First-principles data

We ran r2SCAN+rVV10 on cubic ordered Mg0.25Hg0.75S [P-43m] and found that its shear modulus of elasticity is 14 GPa and its tensile modulus is 40 GPa.